compound; symmetry; system; method; result
Ca2ScO3 (103) surface; Immm; -; r²SCAN+rVV10; E_vac − E_F 3.24 eV
Ag2SnCl6; Pnnm; temperature: 900, bands: hse06, carriers: holes, doping: 19; AMSET without the carriers' screening of phonons (r²SCAN's bands fitted to HSE06's, with spin-orbit coupling); "POP share of the total hole scattering rate at 900 K (pure crystal) 91 %; inverse hole lifetime due to polar phonons in the impurity-free crystal at 900 K 2022.5 per ps; thermoelectric power from AMSET for 10¹⁹ holes/cm³ at 900 K 554 μV K⁻¹"
In2GeSe; I-42d; -; DFT (r2SCAN); net magnetization 0.00 μ_B/atom
Cu3Ga3SiSe8; P-4; -; Boltzmann equation in r²SCAN; "κ_L,max/κ_L,min at 300 K (r2SCAN, BTE) 1.13; lattice thermal conductivity along the least conductive direction at 300 K (BTE, r2SCAN) 5.75 W/m-K; mean phonon Γ/ω (r2SCAN, 300 K) 1.5 %; κ_l,avg (300 K, phonon BTE, r2SCAN) 6.00 W/m-K"
K5ThF9; Cmc21; -; r²SCAN+rVV10; E_f -3.54 eV per atom
Na2Zn2Si2O7; Ama2; -; hybrid DFT (HSE06); calculated direct gap E_g^dir 5.61 eV
SrLaMgRuO6; P21; -; DFT (r2SCAN); net magnetization 0.00 μ_B/atom
Sc3CrO6; R-3; -; DFT (r2SCAN); "volumetric mass density 4.14 g/cm3; signed distance to the hull of all other phases (positive above) -6 meV atom⁻¹; E_coh 6.77 eV per atom"